Crystal & Symmetry & Functional & Result \\
\hline
hexagonal Na₆BeS₄ & P6₃mc, hexagonal & r2SCAN meta-GGA & rms vibrational amplitude of sodium in the c direction at 298 K 0.139 Å; 298 K rms displacement ⟨u_⊥c²⟩^(1/2) of sodium atoms 0.131 Å; rms vibrational amplitude of beryllium in the c direction at 298 K 0.112 Å; 298 K rms displacement ⟨u_⊥c²⟩^(1/2) of beryllium atoms 0.106 Å; rms vibrational amplitude of sulfur in the c direction at 298 K 0.109 Å; 298 K rms displacement ⟨u_⊥c²⟩^(1/2) of sulfur atoms 0.104 Å \\
monoclinic Na₄MgGe₂Se₆ & C2, monoclinic & r2SCAN meta-GGA & root mean square displacement (RMSD) of Na along the crystallographic a axis at 298 K 0.157 Å; b-axis RMS displacement of Na at 298 K 0.162 Å; rms vibrational amplitude of sodium in the c direction at 298 K 0.158 Å; root mean square displacement (RMSD) of Mg along the crystallographic a axis at 298 K 0.123 Å; b-axis RMS displacement of Mg at 298 K 0.121 Å; rms vibrational amplitude of magnesium in the c direction at 298 K 0.135 Å \\
Y3ScS6 & R-3 & r2SCAN meta-GGA & rms vibrational amplitude of yttrium in the c direction at 298 K 0.093 Å; 298 K rms displacement ⟨u_⊥c²⟩^(1/2) of yttrium atoms 0.090 Å; rms vibrational amplitude of scandium in the c direction at 298 K 0.096 Å; 298 K rms displacement ⟨u_⊥c²⟩^(1/2) of scandium atoms 0.090 Å; rms vibrational amplitude of sulfur in the c direction at 298 K 0.105 Å; 298 K rms displacement ⟨u_⊥c²⟩^(1/2) of sulfur atoms 0.093 Å \\
triclinic Ba₂ZnSc(BO₃)₃ & P1̄, triclinic & r2SCAN meta-GGA & root mean square displacement (RMSD) of Sc along the crystallographic a axis at 298 K 0.078 Å; b-axis RMS displacement of Sc at 298 K 0.074 Å; rms vibrational amplitude of scandium in the c direction at 298 K 0.069 Å; root mean square displacement (RMSD) of B along the crystallographic a axis at 298 K 0.083 Å; b-axis RMS displacement of B at 298 K 0.083 Å; rms vibrational amplitude of boron in the c direction at 298 K 0.079 Å \\
orthorhombic Rh₂Si & Pnma, orthorhombic & r2SCAN meta-GGA & root mean square displacement (RMSD) of Rh along the crystallographic a axis at 298 K 0.069 Å; b-axis RMS displacement of Rh at 298 K 0.065 Å; rms vibrational amplitude of rhodium in the c direction at 298 K 0.065 Å; root mean square displacement (RMSD) of Si along the crystallographic a axis at 298 K 0.083 Å; b-axis RMS displacement of Si at 298 K 0.067 Å; rms vibrational amplitude of silicon in the c direction at 298 K 0.071 Å \\
orthorhombic Li₅NBr₂ & Immm, orthorhombic & r2SCAN meta-GGA & root mean square displacement (RMSD) of Br along the crystallographic a axis at 298 K 0.120 Å; b-axis RMS displacement of Br at 298 K 0.130 Å; rms vibrational amplitude of bromine in the c direction at 298 K 0.141 Å \\
monoclinic Ni₃Te₂ & P2₁/m, monoclinic & r2SCAN meta-GGA & root mean square displacement (RMSD) of Ni along the crystallographic a axis at 298 K 0.097 Å; b-axis RMS displacement of Ni at 298 K 0.099 Å; rms vibrational amplitude of nickel in the c direction at 298 K 0.099 Å; root mean square displacement (RMSD) of Te along the crystallographic a axis at 298 K 0.085 Å; b-axis RMS displacement of Te at 298 K 0.084 Å; rms vibrational amplitude of tellurium in the c direction at 298 K 0.085 Å \\
K2Co(H2P2O7)2·2H2O & P-1 & r2SCAN+U & root mean square displacement (RMSD) of H along the crystallographic a axis at 298 K 0.179 Å; b-axis RMS displacement of H at 298 K 0.172 Å; rms vibrational amplitude of hydrogen in the c direction at 298 K 0.164 Å; root mean square displacement (RMSD) of P along the crystallographic a axis at 298 K 0.102 Å; b-axis RMS displacement of P at 298 K 0.114 Å; rms vibrational amplitude of phosphorus in the c direction at 298 K 0.104 Å \\
trigonal SrCrTeO₆ & P3̄1c, trigonal & r2SCAN meta-GGA & rms vibrational amplitude of oxygen in the c direction at 298 K 0.094 Å; 298 K rms displacement ⟨u_⊥c²⟩^(1/2) of oxygen atoms 0.090 Å \\
inverse spinel magnesium gallate & Imma, orthorhombic & r2SCAN meta-GGA & root mean square displacement (RMSD) of O along the crystallographic a axis at 298 K 0.066 Å; b-axis RMS displacement of O at 298 K 0.065 Å; rms vibrational amplitude of oxygen in the c direction at 298 K 0.065 Å \\
orthorhombic Ir₂S₃ (iridium(III) sulfide) & Pbcn, orthorhombic & r2SCAN meta-GGA & root mean square displacement (RMSD) of Ir along the crystallographic a axis at 298 K 0.051 Å; b-axis RMS displacement of Ir at 298 K 0.049 Å; rms vibrational amplitude of iridium in the c direction at 298 K 0.051 Å; root mean square displacement (RMSD) of S along the crystallographic a axis at 298 K 0.057 Å; b-axis RMS displacement of S at 298 K 0.056 Å; rms vibrational amplitude of sulfur in the c direction at 298 K 0.057 Å \\
monoclinic Cs₂GeSe₄ & C2/m, monoclinic & r2SCAN+rVV10 & root mean square displacement (RMSD) of Cs along the crystallographic a axis at 298 K 0.166 Å; b-axis RMS displacement of Cs at 298 K 0.181 Å; rms vibrational amplitude of cesium in the c direction at 298 K 0.157 Å; root mean square displacement (RMSD) of Ge along the crystallographic a axis at 298 K 0.131 Å; b-axis RMS displacement of Ge at 298 K 0.151 Å; rms vibrational amplitude of germanium in the c direction at 298 K 0.134 Å \\
trigonal SrAlSiH & P3m1, trigonal & r2SCAN meta-GGA & rms vibrational amplitude of hydrogen in the c direction at 298 K 0.139 Å; 298 K rms displacement ⟨u_⊥c²⟩^(1/2) of hydrogen atoms 0.155 Å \\
monoclinic NdHo₃S₆ & P2₁/m, monoclinic & r2SCAN meta-GGA & root mean square displacement (RMSD) of S along the crystallographic a axis at 298 K 0.086 Å; b-axis RMS displacement of S at 298 K 0.086 Å; rms vibrational amplitude of sulfur in the c direction at 298 K 0.084 Å \\
hexagonal Ca₅(PO₄)₃F (calcium fluoride phosphate) & P6₃/m, hexagonal & r2SCAN meta-GGA & rms vibrational amplitude of calcium in the c direction at 298 K 0.078 Å; 298 K rms displacement ⟨u_⊥c²⟩^(1/2) of calcium atoms 0.095 Å; rms vibrational amplitude of phosphorus in the c direction at 298 K 0.071 Å; 298 K rms displacement ⟨u_⊥c²⟩^(1/2) of phosphorus atoms 0.070 Å; rms vibrational amplitude of oxygen in the c direction at 298 K 0.106 Å; 298 K rms displacement ⟨u_⊥c²⟩^(1/2) of oxygen atoms 0.109 Å \\
monoclinic MgAsS₃ & C2/m, monoclinic & r2SCAN+rVV10 & root mean square displacement (RMSD) of Mg along the crystallographic a axis at 298 K 0.101 Å; b-axis RMS displacement of Mg at 298 K 0.103 Å; rms vibrational amplitude of magnesium in the c direction at 298 K 0.145 Å; root mean square displacement (RMSD) of As along the crystallographic a axis at 298 K 0.083 Å; b-axis RMS displacement of As at 298 K 0.085 Å; rms vibrational amplitude of arsenic in the c direction at 298 K 0.113 Å \\
orthorhombic LiNdTi₂O₆ & Pmc2₁, orthorhombic & r2SCAN meta-GGA & root mean square displacement (RMSD) of Li along the crystallographic a axis at 298 K 0.125 Å; b-axis RMS displacement of Li at 298 K 0.130 Å; rms vibrational amplitude of lithium in the c direction at 298 K 0.118 Å; root mean square displacement (RMSD) of Nd along the crystallographic a axis at 298 K 0.064 Å; b-axis RMS displacement of Nd at 298 K 0.065 Å; rms vibrational amplitude of neodymium in the c direction at 298 K 0.065 Å \\
double perovskite Sr₂ZnUO₆ & - & r2SCAN meta-GGA & root mean square displacement (RMSD) of U along the crystallographic a axis at 298 K 0.064 Å; b-axis RMS displacement of U at 298 K 0.063 Å; rms vibrational amplitude of uranium in the c direction at 298 K 0.062 Å; root mean square displacement (RMSD) of O along the crystallographic a axis at 298 K 0.097 Å; b-axis RMS displacement of O at 298 K 0.100 Å; rms vibrational amplitude of oxygen in the c direction at 298 K 0.097 Å \\
trigonal BaZn₃(BO₃)₂F₂ & P3̄, trigonal & r2SCAN meta-GGA & rms vibrational amplitude of oxygen in the c direction at 298 K 0.117 Å; 298 K rms displacement ⟨u_⊥c²⟩^(1/2) of oxygen atoms 0.074 Å; rms vibrational amplitude of fluorine in the c direction at 298 K 0.102 Å; 298 K rms displacement ⟨u_⊥c²⟩^(1/2) of fluorine atoms 0.124 Å \\
PbUO4 & Pbcm & r2SCAN meta-GGA & root mean square displacement (RMSD) of O along the crystallographic a axis at 298 K 0.109 Å; b-axis RMS displacement of O at 298 K 0.111 Å; rms vibrational amplitude of oxygen in the c direction at 298 K 0.118 Å \\
orthorhombic Ca₂PtO₄ & Pbam, orthorhombic & r2SCAN meta-GGA & root mean square displacement (RMSD) of O along the crystallographic a axis at 298 K 0.075 Å; b-axis RMS displacement of O at 298 K 0.079 Å; rms vibrational amplitude of oxygen in the c direction at 298 K 0.070 Å \\
monoclinic HfPN₃ & C2/c, monoclinic & r2SCAN meta-GGA & root mean square displacement (RMSD) of Hf along the crystallographic a axis at 298 K 0.069 Å; b-axis RMS displacement of Hf at 298 K 0.056 Å; rms vibrational amplitude of hafnium in the c direction at 298 K 0.055 Å; root mean square displacement (RMSD) of P along the crystallographic a axis at 298 K 0.049 Å; b-axis RMS displacement of P at 298 K 0.054 Å; rms vibrational amplitude of phosphorus in the c direction at 298 K 0.051 Å \\
monoclinic CaNi₂O₄ & P2/c, monoclinic & r2SCAN+U & root mean square displacement (RMSD) of O along the crystallographic a axis at 298 K 0.079 Å; b-axis RMS displacement of O at 298 K 0.075 Å; rms vibrational amplitude of oxygen in the c direction at 298 K 0.082 Å \\
hexagonal K₂CaSi₂O₅(CO₃) & P6₃22, hexagonal & r2SCAN meta-GGA & rms vibrational amplitude of carbon in the c direction at 298 K 0.101 Å; 298 K rms displacement ⟨u_⊥c²⟩^(1/2) of carbon atoms 0.078 Å; rms vibrational amplitude of oxygen in the c direction at 298 K 0.131 Å; 298 K rms displacement ⟨u_⊥c²⟩^(1/2) of oxygen atoms 0.106 Å \\
monoclinic Ga₄SnS₇ & Pc, monoclinic & r2SCAN meta-GGA & root mean square displacement (RMSD) of Ga along the crystallographic a axis at 298 K 0.103 Å; b-axis RMS displacement of Ga at 298 K 0.109 Å; rms vibrational amplitude of gallium in the c direction at 298 K 0.108 Å; root mean square displacement (RMSD) of Sn along the crystallographic a axis at 298 K 0.130 Å; b-axis RMS displacement of Sn at 298 K 0.121 Å; rms vibrational amplitude of tin in the c direction at 298 K 0.172 Å \\
orthorhombic TlSrPS₄ & Pnma, orthorhombic & r2SCAN+rVV10 & root mean square displacement (RMSD) of P along the crystallographic a axis at 298 K 0.125 Å; b-axis RMS displacement of P at 298 K 0.108 Å; rms vibrational amplitude of phosphorus in the c direction at 298 K 0.120 Å; root mean square displacement (RMSD) of S along the crystallographic a axis at 298 K 0.146 Å; b-axis RMS displacement of S at 298 K 0.140 Å; rms vibrational amplitude of sulfur in the c direction at 298 K 0.138 Å \\
hexagonal molybdenum disilicide & - & r2SCAN meta-GGA & rms vibrational amplitude of molybdenum in the c direction at 298 K 0.048 Å; 298 K rms displacement ⟨u_⊥c²⟩^(1/2) of molybdenum atoms 0.046 Å; rms vibrational amplitude of silicon in the c direction at 298 K 0.060 Å; 298 K rms displacement ⟨u_⊥c²⟩^(1/2) of silicon atoms 0.062 Å \\
orthorhombic TmCuB₅O₁₀ & Ibam, orthorhombic & r2SCAN meta-GGA & root mean square displacement (RMSD) of Tm along the crystallographic a axis at 298 K 0.080 Å; b-axis RMS displacement of Tm at 298 K 0.067 Å; rms vibrational amplitude of thulium in the c direction at 298 K 0.053 Å; root mean square displacement (RMSD) of Cu along the crystallographic a axis at 298 K 0.099 Å; b-axis RMS displacement of Cu at 298 K 0.064 Å; rms vibrational amplitude of copper in the c direction at 298 K 0.061 Å \\
trigonal Cr₄V₂O₉ & P3̄c1, trigonal & r2SCAN+U & rms vibrational amplitude of chromium in the c direction at 298 K 0.056 Å; 298 K rms displacement ⟨u_⊥c²⟩^(1/2) of chromium atoms 0.054 Å; rms vibrational amplitude of vanadium in the c direction at 298 K 0.056 Å; 298 K rms displacement ⟨u_⊥c²⟩^(1/2) of vanadium atoms 0.056 Å; rms vibrational amplitude of oxygen in the c direction at 298 K 0.068 Å; 298 K rms displacement ⟨u_⊥c²⟩^(1/2) of oxygen atoms 0.065 Å \\
Y2Cu(SO4)2(TeO3)2 & P-1 & r2SCAN meta-GGA & root mean square displacement (RMSD) of Y along the crystallographic a axis at 298 K 0.079 Å; b-axis RMS displacement of Y at 298 K 0.077 Å; rms vibrational amplitude of yttrium in the c direction at 298 K 0.082 Å; root mean square displacement (RMSD) of Cu along the crystallographic a axis at 298 K 0.073 Å; b-axis RMS displacement of Cu at 298 K 0.097 Å; rms vibrational amplitude of copper in the c direction at 298 K 0.091 Å \\
monoclinic K₃GaS₃ & P2₁/c, monoclinic & r2SCAN+rVV10 & root mean square displacement (RMSD) of K along the crystallographic a axis at 298 K 0.181 Å; b-axis RMS displacement of K at 298 K 0.213 Å; rms vibrational amplitude of potassium in the c direction at 298 K 0.179 Å; root mean square displacement (RMSD) of Ga along the crystallographic a axis at 298 K 0.121 Å; b-axis RMS displacement of Ga at 298 K 0.132 Å; rms vibrational amplitude of gallium in the c direction at 298 K 0.119 Å \\
monoclinic Ta₂V₂C₃ & C2/m, monoclinic & r2SCAN meta-GGA & root mean square displacement (RMSD) of Ta along the crystallographic a axis at 298 K 0.049 Å; b-axis RMS displacement of Ta at 298 K 0.046 Å; rms vibrational amplitude of tantalum in the c direction at 298 K 0.053 Å; root mean square displacement (RMSD) of V along the crystallographic a axis at 298 K 0.056 Å; b-axis RMS displacement of V at 298 K 0.053 Å; rms vibrational amplitude of vanadium in the c direction at 298 K 0.052 Å \\